When Zr2Cu2In (P4_2/mnm, No. 136) is calculated with r2SCAN, the ρ is 7.90 g/cm3, the ΔE vs. competing phases is -61 meV atom⁻¹, the atomization energy per atom is 4.65 eV atom⁻¹ and the density of states at the Fermi energy is 0.40 per eV per atom.

We ran r2SCAN on a N interstitial defect in magnesium sesquicarbide (C2/m, No. 12) and found that its E_bind (single N interstitial) is -1.06 eV, its ΔV on adding one N atom is 10.6 Å³ and its difference in total cell magnetic moment (with minus without one interstitial N atom) is 1 μB.

We ran HSE06, as a correction to r2SCAN+rVV10 on Cu3TaSe2S2(110) (Cmm2, No. 35) (atoms: as cut) and found that its ionisation potential at the HSE06 level is 4.82 eV and its depth of the HSE06 conduction band minimum below the vacuum level is 2.25 eV.

We ran r2SCAN on Pr3BiO4Br4 (Pmm2, No. 25) (remark: 4f moments left out) and found that its net magnetization is 0.0 μ_B/atom.

When Cu7Cr8VO32 (P-1, No. 2) is calculated with r2SCAN+U, the calculated band gap is 0.0 eV.

When Ag2Al2Se3S (C2, No. 5) is calculated with DD-r2SCANH with spin-orbit coupling, the calculated band gap is 3.0 eV.

When AgAuCl4 (C2/c) is calculated with r2SCAN+D4, the lowest zone-center optical phonon frequency is 25 cm-1 and the highest zone-centre phonon wavenumber with the longitudinal-optical (LO) correction is 350 cm-1.

When KGd(CO3)2 (C2/c, No. 15) (gap: HSE06, wavelength: 589, thickness: 500) is calculated with an independent-particle absorption spectrum (r2SCAN+rVV10, shifted to HSE06's gap), the calculated absorption onset offset E_onset − Eg is 0.08 eV, the refractive index at 589 nm is 1.66 and the 589 nm birefringence is 0.129.

When AlWO4 (C2/m) is calculated with r2SCAN, the energy of the self-trapped electron level below the conduction band edge is 1.05 eV and the self-trapping energy of the electron polaron is 0.41 eV.

When SrO3 (Aea2) is calculated with r2SCAN+rVV10, the formation energy is -1.6 eV atom⁻¹.

When Ag4TeS5 (P-1, No. 2) is calculated with r2SCAN+rVV10, the ρ is 5.48 g/cm3, the ΔE vs. competing phases is 88 meV atom⁻¹ and the atomization energy per atom is 3.04 eV atom⁻¹.

We ran r2SCAN on alpha-yttrium disilicate and found that its ρ is 4.37 g/cm3, its ΔE vs. competing phases is 7 meV atom⁻¹ and its atomization energy per atom is 6.90 eV atom⁻¹. Experimentally, it has a density of 4.18 g/cm³ (α, theoretical (X-ray) density).

We ran r2SCAN on PbNd4Te3 (Cmmm) and found that its ρ is 7.39 g/cm3, its ΔE vs. competing phases is 6 meV atom⁻¹ and its density of states at the Fermi energy is 0.40 per eV per atom.

When LaZnSbO (P4/nmm, No. 129) is calculated with r2SCAN, the modulus of rigidity (G) is 27 GPa and the Young's modulus is 72 GPa.

We ran r2SCAN+DMFT at 600 K with a fixed double counting on FeCoP (Pnma, No. 62) (double counting: fixed, kelvin: 600) and found that its magnetic-ion character at the poorer band edge in DMFT, set to 0 if gapless or if a wide band determines the gap is 0.00 %.

When Th2OsSi2 (C2/m, No. 12) is calculated with r2SCAN+rVV10, the net magnetization is 0.0 μ_B/atom.